Computed values

rev-vdW-DF2 predicts that In2PAs (P-4m2) has a lowest ω_opt(Γ) (< 0 if imaginary) of 54.20 1/cm.
DFT (PBE) gives lithium bismuthate (R-3c) (+2% (0001) biaxial strain, out-of-plane dimension fixed) an energy relative to the unstrained structure of 6.864 meV per atom and a mean biaxial stress (tension positive) of 4.581 GPa.
GFN1-xTB (tight binding) gives B6N5As (R32) a mean atomic volume of 10.2 Å³ per atom.
DFT (PBE) predicts that HfNbTiO6 (Imm2) (remark: doubtful) has a D(E) averaged from about 0.2 eV below to about 0.2 eV above E_F of 0.551 states/eV per atom and a near-E_F spin polarization of 99.50 %.
DFT (PBE) gives Sc2Fe3Ge5 (Ibam) a largest local spin magnetic moment μ_spin of 0.000 μ_B.
MS2 predicts that K3NaSe2O6 (P-3) has an average electron effective mass of 1.34 mₑ.
DFT (PBE) predicts that AlBN2 (Cm) has a lattice parameter along the a axis of 11.40 Å, a unit cell dimension b of 2.676 Å, a c of 4.902 Å, a density of 3.090 g/cc, a ⟨d_NN⟩ of 1.592 Å and an angle β between the conventional lattice vectors a and c of 108.9 °.
GFN1-xTB (tight binding) gives Al2PAs (P3m1) (+0.5% axial strain in the [11-20] direction) an energy relative to the unstrained structure of 0.151 meV per atom and a σ (uniaxial, tension positive) of 0.447 GPa.
DFT (PBEsol) predicts that Ti2BiAlO6 (P4/mmm) (P = 5 GPa) has a mean atomic volume of 11.4 Å³ per atom.
In experiments on Zn3Mn (α), the ordered moment is 2.5 μB (for Mn, neutron diffraction). DFT (r2SCAN) gives Zn3Mn (Pm-3m) (remark: not the ground state) a D(E) averaged from about 0.2 eV below to about 0.2 eV above E_F of 0.474 states/eV per atom, a mean Fermi speed of 6.676 10⁵ m/s, a near-E_F spin polarization of -44.52 % and a largest local spin magnetic moment μ_spin of 3.566 μ_B.
DFT (PBE) gives Ti2SiO6 (C2) (uniaxial [001] strain of -3%, laterally clamped) (remark: doubtful) an average electron effective mass of 1.84 mₑ.
MACE-MPA-0 (machine-learned potential) predicts that Heusler MnFe2Si has an E_form of -0.34 eV atom⁻¹.
DFT (PBEsol) gives a 2D sheet of Sn3S4Se2 an ionization potential (IP) of 6.17 eV.
DFT (r2SCAN) gives AgZn (P4/mmm) a D(E) averaged from about 0.2 eV below to about 0.2 eV above E_F of 0.233 states/eV per atom and a mean Fermi speed of 15.14 10⁵ m/s.
DFT (PBE) predicts that hexagonal lanthanum chloride (P63/m) (-1.6% (0001) biaxial strain) has a (0001) out-of-plane strain of 1.420 %.
DFT (PBEsol) predicts that ScAlN2 (P4/mmm) (+1.6% biaxial strain in the (100) plane) has a mean atomic volume of 10.2 Å³ per atom.